Sb2SiTe4 (R-3m), holes / r²SCAN + spin-orbit coupling (remark: The undoped crystal's own electrons and holes change the coefficient by 10 μV/K or more up to 10¹⁸ per cm³ at 300 K, up to 10¹⁹ at 600 K and up to 10²⁰ at 900 K, and the second set's often at heavier doping and lower temperature too. Those values hang on the gap, and on giving electrons and holes the same relaxation time. r2SCAN usually makes a gap too narrow. HSE06 gives these bands a gap of 0.13 eV) / thermoelectric power at 300 K and a carrier density of 1e+18 cm⁻³: 146 uV/K / thermoelectric power at 300 K and a carrier density of 1e+19 cm⁻³: 223 uV/K / thermoelectric power at 300 K and a carrier density of 1e+20 cm⁻³: 123 uV/K / thermoelectric power at 300 K and a carrier density of 1e+21 cm⁻³: 36 uV/K
Li4(BH4)(NH2)3 (I213), electrons / r²SCAN + spin-orbit coupling / thermoelectric power at 300 K and a carrier density of 1e+18 cm⁻³: -432 uV/K / thermoelectric power at 300 K and a carrier density of 1e+19 cm⁻³: -240 uV/K / thermoelectric power at 300 K and a carrier density of 1e+20 cm⁻³: -84 uV/K / thermoelectric power at 300 K and a carrier density of 1e+21 cm⁻³: -17 uV/K
In7Te10 (R32), holes / r²SCAN + spin-orbit coupling (remark: The undoped crystal's own electrons and holes change the coefficient by 10 μV/K or more up to 10¹⁸ per cm³ at 900 K, and the second set's often at heavier doping and lower temperature too. Those values hang on the gap, and on giving electrons and holes the same relaxation time. r2SCAN usually makes a gap too narrow. In the DFT code and without spin-orbit coupling, HSE06 gives these bands a gap of 1.72 eV) / thermoelectric power at 300 K and a carrier density of 1e+18 cm⁻³: 598 uV/K / thermoelectric power at 300 K and a carrier density of 1e+19 cm⁻³: 400 uV/K / thermoelectric power at 300 K and a carrier density of 1e+20 cm⁻³: 209 uV/K / thermoelectric power at 300 K and a carrier density of 1e+21 cm⁻³: 11 uV/K
Ba4Bi2O (I4mm), holes / r²SCAN + spin-orbit coupling (remark: The undoped crystal's own electrons and holes change the coefficient by 10 μV/K or more up to 10¹⁸ per cm³ at 600 K and up to 10¹⁹ at 900 K, and the second set's often at heavier doping and lower temperature too. Those values hang on the gap, and on giving electrons and holes the same relaxation time. r2SCAN usually makes a gap too narrow. HSE06 gives these bands a gap of 0.49 eV) / thermoelectric power at 300 K and a carrier density of 1e+18 cm⁻³: 326 uV/K / thermoelectric power at 300 K and a carrier density of 1e+19 cm⁻³: 152 uV/K / thermoelectric power at 300 K and a carrier density of 1e+20 cm⁻³: 41 uV/K
gold aluminum sulfide (AuAlS2) (P63/mmc), electrons in the conduction band / HSE06 + spin-orbit coupling / thermoelectric power at 300 K and a carrier density of 1e+18 cm⁻³: -435 uV/K / thermoelectric power at 300 K and a carrier density of 1e+19 cm⁻³: -242 uV/K / thermoelectric power at 300 K and a carrier density of 1e+20 cm⁻³: -84 uV/K
GeAs2-type silicon diphosphide, electrons in the conduction band / r²SCAN + spin-orbit coupling / thermoelectric power at 300 K and a carrier density of 1e+18 cm⁻³: -533 uV/K / thermoelectric power at 300 K and a carrier density of 1e+19 cm⁻³: -338 uV/K / thermoelectric power at 300 K and a carrier density of 1e+20 cm⁻³: -167 uV/K / thermoelectric power at 300 K and a carrier density of 1e+21 cm⁻³: -58 uV/K
Mg2AsPO7 (Cm), holes / r²SCAN + spin-orbit coupling / thermoelectric power at 300 K and a carrier density of 1e+18 cm⁻³: 674 uV/K / thermoelectric power at 300 K and a carrier density of 1e+19 cm⁻³: 476 uV/K / thermoelectric power at 300 K and a carrier density of 1e+20 cm⁻³: 281 uV/K / thermoelectric power at 300 K and a carrier density of 1e+21 cm⁻³: 109 uV/K
MgHfN2 (Pnma), holes / r²SCAN + spin-orbit coupling / thermoelectric power at 300 K and a carrier density of 1e+18 cm⁻³: 435 uV/K / thermoelectric power at 300 K and a carrier density of 1e+19 cm⁻³: 243 uV/K / thermoelectric power at 300 K and a carrier density of 1e+20 cm⁻³: 87 uV/K / thermoelectric power at 300 K and a carrier density of 1e+21 cm⁻³: 24 uV/K
ThSe3 (P21/m), electrons / HSE06 + spin-orbit coupling / thermoelectric power at 300 K and a carrier density of 1e+18 cm⁻³: -536 uV/K / thermoelectric power at 300 K and a carrier density of 1e+19 cm⁻³: -341 uV/K / thermoelectric power at 300 K and a carrier density of 1e+20 cm⁻³: -167 uV/K / thermoelectric power at 300 K and a carrier density of 1e+21 cm⁻³: -43 uV/K
calcium vanadium oxide (Ca4V2O9) (P-3c1), holes / HSE06 + spin-orbit coupling (remark: The holes are so heavy that they may hop rather than move in bands, which the calculation assumes) / thermoelectric power at 300 K and a carrier density of 1e+18 cm⁻³: 841 uV/K / thermoelectric power at 300 K and a carrier density of 1e+19 cm⁻³: 643 uV/K / thermoelectric power at 300 K and a carrier density of 1e+20 cm⁻³: 444 uV/K / thermoelectric power at 300 K and a carrier density of 1e+21 cm⁻³: 242 uV/K
ZrGeTe3Se (Cmc21), holes / r²SCAN + spin-orbit coupling (remark: The undoped crystal's own electrons and holes change the coefficient by 10 μV/K or more up to 10¹⁸ per cm³ at 600 K and up to 10¹⁹ at 900 K, and the second set's often at heavier doping and lower temperature too. Those values hang on the gap, and on giving electrons and holes the same relaxation time. r2SCAN usually makes a gap too narrow. HSE06 gives these bands a gap of 0.84 eV) / thermoelectric power at 300 K and a carrier density of 1e+18 cm⁻³: 417 uV/K / thermoelectric power at 300 K and a carrier density of 1e+19 cm⁻³: 227 uV/K / thermoelectric power at 300 K and a carrier density of 1e+20 cm⁻³: 89 uV/K / thermoelectric power at 300 K and a carrier density of 1e+21 cm⁻³: 32 uV/K
bismuth trioxide (P21/c), electrons in the conduction band / HSE06 + spin-orbit coupling / thermoelectric power at 300 K and a carrier density of 1e+18 cm⁻³: -625 uV/K / thermoelectric power at 300 K and a carrier density of 1e+19 cm⁻³: -427 uV/K / thermoelectric power at 300 K and a carrier density of 1e+20 cm⁻³: -236 uV/K / thermoelectric power at 300 K and a carrier density of 1e+21 cm⁻³: -71 uV/K
ordered BaSe0.8S0.2 (Immm), holes / HSE06 + spin-orbit coupling / thermoelectric power at 300 K and a carrier density of 1e+18 cm⁻³: 538 uV/K / thermoelectric power at 300 K and a carrier density of 1e+19 cm⁻³: 342 uV/K / thermoelectric power at 300 K and a carrier density of 1e+20 cm⁻³: 164 uV/K / thermoelectric power at 300 K and a carrier density of 1e+21 cm⁻³: 64 uV/K
magnesium zinc telluride (MgZn2Te3) (Cc), electrons in the conduction band / r²SCAN + spin-orbit coupling / thermoelectric power at 300 K and a carrier density of 1e+18 cm⁻³: -252 uV/K / thermoelectric power at 300 K and a carrier density of 1e+19 cm⁻³: -93 uV/K / thermoelectric power at 300 K and a carrier density of 1e+20 cm⁻³: -59 uV/K
ordered Mg0.25Zn0.75S (P-43m), electrons in the conduction band / r²SCAN + spin-orbit coupling / thermoelectric power at 300 K and a carrier density of 1e+18 cm⁻³: -298 uV/K / thermoelectric power at 300 K and a carrier density of 1e+19 cm⁻³: -124 uV/K / thermoelectric power at 300 K and a carrier density of 1e+20 cm⁻³: -33 uV/K
tantalum trisulphide (P21/m), holes / HSE06 + spin-orbit coupling / thermoelectric power at 300 K and a carrier density of 1e+18 cm⁻³: 620 uV/K / thermoelectric power at 300 K and a carrier density of 1e+19 cm⁻³: 422 uV/K / thermoelectric power at 300 K and a carrier density of 1e+20 cm⁻³: 231 uV/K / thermoelectric power at 300 K and a carrier density of 1e+21 cm⁻³: 73 uV/K
TaMoN (P4/nmm), holes / r²SCAN + spin-orbit coupling (remark: The undoped crystal's own electrons and holes change the coefficient by 10 μV/K or more up to 10²¹ per cm³ at 300 K, up to 10²¹ at 600 K and up to 10²¹ at 900 K, and the second set's often at heavier doping and lower temperature too. Those values hang on the overlap, and on giving electrons and holes the same relaxation time. r2SCAN can close a real gap. HSE06 gives these bands no gap) / thermoelectric power at 300 K and a carrier density of 1e+18 cm⁻³: 1 uV/K / thermoelectric power at 300 K and a carrier density of 1e+19 cm⁻³: 1 uV/K / thermoelectric power at 300 K and a carrier density of 1e+20 cm⁻³: 1 uV/K / thermoelectric power at 300 K and a carrier density of 1e+21 cm⁻³: 0 uV/K
β-La2WO6, holes / r²SCAN + spin-orbit coupling (remark: The holes are so heavy that they may hop rather than move in bands, which the calculation assumes) / thermoelectric power at 300 K and a carrier density of 1e+18 cm⁻³: 723 uV/K / thermoelectric power at 300 K and a carrier density of 1e+19 cm⁻³: 524 uV/K / thermoelectric power at 300 K and a carrier density of 1e+20 cm⁻³: 326 uV/K / thermoelectric power at 300 K and a carrier density of 1e+21 cm⁻³: 123 uV/K
LiB13C2 (Imma), holes / r²SCAN + spin-orbit coupling / thermoelectric power at 300 K and a carrier density of 1e+18 cm⁻³: 535 uV/K / thermoelectric power at 300 K and a carrier density of 1e+19 cm⁻³: 337 uV/K / thermoelectric power at 300 K and a carrier density of 1e+20 cm⁻³: 146 uV/K / thermoelectric power at 300 K and a carrier density of 1e+21 cm⁻³: 64 uV/K
magnesium gallium sulfide (Mg3Ga2S6) (R3), holes / HSE06 + spin-orbit coupling / thermoelectric power at 300 K and a carrier density of 1e+18 cm⁻³: 656 uV/K / thermoelectric power at 300 K and a carrier density of 1e+19 cm⁻³: 457 uV/K / thermoelectric power at 300 K and a carrier density of 1e+20 cm⁻³: 260 uV/K / thermoelectric power at 300 K and a carrier density of 1e+21 cm⁻³: 80 uV/K
Hg2CdTe2S (Cmc21), holes / r²SCAN + spin-orbit coupling (remark: The undoped crystal's own electrons and holes change the coefficient by 10 μV/K or more up to 10¹⁸ per cm³ at 300 K, up to 10¹⁹ at 600 K and up to 10²⁰ at 900 K, and the second set's often at heavier doping and lower temperature too. Those values, of which some even have their sign reversed, hang on the gap, and on giving electrons and holes the same relaxation time. r2SCAN usually makes a gap too narrow. HSE06 gives these bands a gap of 0.47 eV) / thermoelectric power at 300 K and a carrier density of 1e+18 cm⁻³: 112 uV/K / thermoelectric power at 300 K and a carrier density of 1e+19 cm⁻³: 266 uV/K / thermoelectric power at 300 K and a carrier density of 1e+20 cm⁻³: 128 uV/K / thermoelectric power at 300 K and a carrier density of 1e+21 cm⁻³: 35 uV/K
TlSn2Br5 (I4/mcm), holes / r²SCAN + spin-orbit coupling / thermoelectric power at 300 K and a carrier density of 1e+18 cm⁻³: 676 uV/K / thermoelectric power at 300 K and a carrier density of 1e+19 cm⁻³: 477 uV/K / thermoelectric power at 300 K and a carrier density of 1e+20 cm⁻³: 279 uV/K / thermoelectric power at 300 K and a carrier density of 1e+21 cm⁻³: 92 uV/K
Ta2NbO7F (Cmmm), electrons in the conduction band / r²SCAN + spin-orbit coupling / thermoelectric power at 300 K and a carrier density of 1e+18 cm⁻³: -458 uV/K / thermoelectric power at 300 K and a carrier density of 1e+19 cm⁻³: -268 uV/K / thermoelectric power at 300 K and a carrier density of 1e+20 cm⁻³: -129 uV/K / thermoelectric power at 300 K and a carrier density of 1e+21 cm⁻³: -32 uV/K
MgCdTeSe (R3m), holes / r²SCAN + spin-orbit coupling / thermoelectric power at 300 K and a carrier density of 1e+18 cm⁻³: 437 uV/K / thermoelectric power at 300 K and a carrier density of 1e+19 cm⁻³: 247 uV/K / thermoelectric power at 300 K and a carrier density of 1e+20 cm⁻³: 90 uV/K / thermoelectric power at 300 K and a carrier density of 1e+21 cm⁻³: 23 uV/K
Ca2GaGeN (P21/m), holes / HSE06 + spin-orbit coupling / thermoelectric power at 300 K and a carrier density of 1e+18 cm⁻³: 392 uV/K / thermoelectric power at 300 K and a carrier density of 1e+19 cm⁻³: 203 uV/K / thermoelectric power at 300 K and a carrier density of 1e+20 cm⁻³: 70 uV/K
SrZn(CN2)2 (Cmcm), holes / r²SCAN + spin-orbit coupling / thermoelectric power at 300 K and a carrier density of 1e+18 cm⁻³: 605 uV/K / thermoelectric power at 300 K and a carrier density of 1e+19 cm⁻³: 407 uV/K / thermoelectric power at 300 K and a carrier density of 1e+20 cm⁻³: 215 uV/K / thermoelectric power at 300 K and a carrier density of 1e+21 cm⁻³: 71 uV/K
barium niobium oxide (BaNbO3) (P63/mmc), holes / HSE06 + spin-orbit coupling / thermoelectric power at 300 K and a carrier density of 1e+18 cm⁻³: 552 uV/K / thermoelectric power at 300 K and a carrier density of 1e+19 cm⁻³: 354 uV/K / thermoelectric power at 300 K and a carrier density of 1e+20 cm⁻³: 166 uV/K / thermoelectric power at 300 K and a carrier density of 1e+21 cm⁻³: 43 uV/K
silver indium telluride (AgIn5Te8) (P-42m), electrons in the conduction band / r²SCAN + spin-orbit coupling (remark: The undoped crystal's own electrons and holes change the coefficient by 10 μV/K or more up to 10¹⁸ per cm³ at 900 K, and the second set's often at heavier doping and lower temperature too. Those values hang on the gap, and on giving electrons and holes the same relaxation time. r2SCAN usually makes a gap too narrow. HSE06 gives these bands a gap of 0.90 eV) / thermoelectric power at 300 K and a carrier density of 1e+18 cm⁻³: -235 uV/K / thermoelectric power at 300 K and a carrier density of 1e+19 cm⁻³: -116 uV/K / thermoelectric power at 300 K and a carrier density of 1e+20 cm⁻³: -65 uV/K
zinc chromate(VI) (Cmcm), electrons in the conduction band / r²SCAN + spin-orbit coupling / thermoelectric power at 300 K and a carrier density of 1e+18 cm⁻³: -625 uV/K / thermoelectric power at 300 K and a carrier density of 1e+19 cm⁻³: -427 uV/K / thermoelectric power at 300 K and a carrier density of 1e+20 cm⁻³: -238 uV/K / thermoelectric power at 300 K and a carrier density of 1e+21 cm⁻³: -105 uV/K
zinc indium aluminum selenide (ZnInAlSe4) (I-4), holes / HSE06 + spin-orbit coupling / thermoelectric power at 300 K and a carrier density of 1e+18 cm⁻³: 480 uV/K / thermoelectric power at 300 K and a carrier density of 1e+19 cm⁻³: 295 uV/K / thermoelectric power at 300 K and a carrier density of 1e+20 cm⁻³: 155 uV/K / thermoelectric power at 300 K and a carrier density of 1e+21 cm⁻³: 63 uV/K
Sr2CaTe3 (P-3m1), electrons / r²SCAN + spin-orbit coupling / thermoelectric power at 300 K and a carrier density of 1e+18 cm⁻³: -484 uV/K / thermoelectric power at 300 K and a carrier density of 1e+19 cm⁻³: -288 uV/K / thermoelectric power at 300 K and a carrier density of 1e+20 cm⁻³: -116 uV/K / thermoelectric power at 300 K and a carrier density of 1e+21 cm⁻³: -30 uV/K
ordered Mg0.5Zn0.5Te (Pmn21), electrons in the conduction band / r²SCAN + spin-orbit coupling / thermoelectric power at 300 K and a carrier density of 1e+18 cm⁻³: -366 uV/K / thermoelectric power at 300 K and a carrier density of 1e+19 cm⁻³: -194 uV/K / thermoelectric power at 300 K and a carrier density of 1e+20 cm⁻³: -69 uV/K / thermoelectric power at 300 K and a carrier density of 1e+21 cm⁻³: -41 uV/K